1. orthorhombic FeO₄SiZn (Cmcm, orthorhombic): r2SCAN+U shifted to the HSE06 gap theoretical onset–gap separation (E_onset − E_gap) 2.27 eV, photon energy at which the direct absorption coefficient reaches 10 μm⁻¹ 5.47 eV, α_direct at λ = 589 nm 0.00 per μm, photovoltaic efficiency limit of a 0.5 μm film from direct optical transitions 0.3 %
2. monoclinic Cl₆MgPdRb (C2, monoclinic): r2SCAN+rVV10 shifted to the HSE06 gap theoretical onset–gap separation (E_onset − E_gap) 0.06 eV, photon energy at which the direct absorption coefficient reaches 10 μm⁻¹ 3.06 eV, α_direct at λ = 589 nm 0.12 per μm, photovoltaic efficiency limit of a 0.5 μm film from direct optical transitions 8.2 %
3. monoclinic BaO₃Sn₂ (C2/c, monoclinic): r2SCAN shifted to the HSE06 gap theoretical onset–gap separation (E_onset − E_gap) 0.47 eV, photon energy at which the direct absorption coefficient reaches 10 μm⁻¹ 2.55 eV, α_direct at λ = 589 nm 0.00 per μm, photovoltaic efficiency limit of a 0.5 μm film from direct optical transitions 13.7 %
4. monoclinic C₁₆H₁₂N₈PdPtS₄ (C2/m, monoclinic): r2SCAN+rVV10 shifted to the HSE06 gap theoretical onset–gap separation (E_onset − E_gap) 0.06 eV, photon energy at which the direct absorption coefficient reaches 10 μm⁻¹ 2.47 eV, α_direct at λ = 589 nm 0.00 per μm, photovoltaic efficiency limit of a 0.5 μm film from direct optical transitions 14.2 %
5. FeIn2PuO8 (Cmmm): r2SCAN+U shifted to the HSE06 gap theoretical onset–gap separation (E_onset − E_gap) 0.02 eV, photon energy at which the direct absorption coefficient reaches 10 μm⁻¹ 2.30 eV, photovoltaic efficiency limit of a 0.5 μm film from direct optical transitions 21.4 %
6. orthorhombic B₂C₂Mg (Pnnm, orthorhombic): r2SCAN shifted to the HSE06 gap theoretical onset–gap separation (E_onset − E_gap) 0.39 eV, photon energy at which the direct absorption coefficient reaches 10 μm⁻¹ 3.03 eV, α_direct at λ = 589 nm 0.00 per μm, photovoltaic efficiency limit of a 0.5 μm film from direct optical transitions 8.1 %
7. tetragonal AgIn₅S₄Se₄ (P4̄2m, tetragonal): r2SCAN+rVV10 shifted to the HSE06 gap theoretical onset–gap separation (E_onset − E_gap) 0.23 eV, photon energy at which the direct absorption coefficient reaches 10 μm⁻¹ 2.95 eV, α_direct at λ = 589 nm 4.1 per μm, photovoltaic efficiency limit of a 0.5 μm film from direct optical transitions 24.9 %
8. triclinic CsNiSe₃Th (P1̄, triclinic): r2SCAN+rVV10 shifted to the HSE06 gap theoretical onset–gap separation (E_onset − E_gap) 0.00 eV, photon energy at which the direct absorption coefficient reaches 10 μm⁻¹ 1.87 eV, photovoltaic efficiency limit of a 0.5 μm film from direct optical transitions 26.0 %
9. monoclinic AsCsTl (C2/m, monoclinic): r2SCAN+rVV10 shifted to the HSE06 gap theoretical onset–gap separation (E_onset − E_gap) 0.39 eV, photon energy at which the direct absorption coefficient reaches 10 μm⁻¹ 0.99 eV, α_direct at λ = 589 nm 19 per μm, photovoltaic efficiency limit of a 0.5 μm film from direct optical transitions 7.4 %
10. rhombohedral Mg₂S₈TiY₃ (R3̄m, rhombohedral): r2SCAN shifted to the HSE06 gap theoretical onset–gap separation (E_onset − E_gap) 0.33 eV, photon energy at which the direct absorption coefficient reaches 10 μm⁻¹ 2.36 eV, α_direct at λ = 589 nm 0.00 per μm, photovoltaic efficiency limit of a 0.5 μm film from direct optical transitions 6.4 %
11. PbCH5SBr3 (Pm): r2SCAN shifted to the HSE06 gap with spin–orbit coupling theoretical onset–gap separation (E_onset − E_gap) 0.19 eV, photon energy at which the direct absorption coefficient reaches 10 μm⁻¹ 2.60 eV, α_direct at λ = 589 nm 4.5 per μm, photovoltaic efficiency limit of a 0.5 μm film from direct optical transitions 27.6 %
12. tetragonal BCu₂GaSe₄ (I4̄, tetragonal): r2SCAN shifted to the HSE06 gap theoretical onset–gap separation (E_onset − E_gap) 0.12 eV, photon energy at which the direct absorption coefficient reaches 10 μm⁻¹ 2.95 eV, α_direct at λ = 589 nm 0.00 per μm, photovoltaic efficiency limit of a 0.5 μm film from direct optical transitions 17.5 %